When Cu2HgSnTe4 (Aem2) is calculated with SevenNet-l3i5 (machine-learned potential), the isotropic aggregate VS is 1.477 km/s and the θD from elastic constants is 157.2 K. When AgCuSe4SnZn (C2) (C2 ordered phase) is calculated with PET-OMat-S (machine-learned potential), the isotropic aggregate VS is 1.846 km/s and the θD from elastic constants is 209.5 K. We ran r²SCAN on Ca4SeTe3 (Cmmm) and found that its isotropic aggregate VS is 2.604 km/s and its θD from elastic constants is 273.3 K. When Au (Cmcm) is calculated with GGA-PBEsol, the isotropic aggregate VS is 1.213 km/s and the θD from elastic constants is 159.3 K. When Au (Fm-3m) is measured, the transverse speed of sound is 1.176 km/s (298 K, quasi-isotropic). When Au (phase not stated) is measured, the Debye temperature is 165 K (low temperature limit). We ran PET-OMat-S (machine-learned potential) on LiZrPdAl (P-43m) and found that its isotropic aggregate VS is 2.802 km/s and its θD from elastic constants is 367.3 K. When CrIr (P4/mmm) (cell parameters taken from VIr) is calculated with GGA-PBEsol, the isotropic aggregate VS is 3.365 km/s and the θD from elastic constants is 466.1 K. When HgLi2S2Se2Si (Aem2) is calculated with PET-OMat-S (machine-learned potential), the isotropic aggregate VS is 1.925 km/s and the θD from elastic constants is 224.5 K. We ran PET-OMat-S (machine-learned potential) on Ag2BiK3NaSb (P1) and found that its isotropic aggregate VS is 1.303 km/s and its θD from elastic constants is 133.5 K. We ran GGA-PBEsol on O6PSbSc2 (R3m) and found that its isotropic aggregate VS is 2.710 km/s and its θD from elastic constants is 373.2 K. When NiPd3Au3Al (Ama2) is calculated with EAM (force field) (remark: doubtful: it relaxed to a cell whose proportions differ from the given one's by over 8%), the isotropic aggregate VS is 1.706 km/s and the θD from elastic constants is 230.5 K. When AgY (Cmcm) is calculated with HSE12s, the isotropic aggregate VS is 1.568 km/s and the θD from elastic constants is 179.7 K. When CoCuRh4Ru2 (C222) is calculated with GGA-PBEsol, the isotropic aggregate VS is 3.455 km/s and the θD from elastic constants is 489.0 K. When yttrium disilicide (YSi2) (C2/m) is calculated with GGA-PBEsol, the isotropic aggregate VS is 3.764 km/s and the θD from elastic constants is 464.2 K. When Ge6Ir4Mn (I-42m) is calculated with r²SCAN (remark: not the ground state), the isotropic aggregate VS is 2.615 km/s and the θD from elastic constants is 336.8 K. When Ti4Ir2Si3Ge (Immm) is calculated with PET-OMat-S (machine-learned potential), the isotropic aggregate VS is 3.492 km/s and the θD from elastic constants is 468.1 K. We ran GGA-PBEsol on Co3Sn4 (R-3m) (on the lattice of Rh3Sn4) and found that its isotropic aggregate VS is 1.530 km/s and its θD from elastic constants is 193.6 K.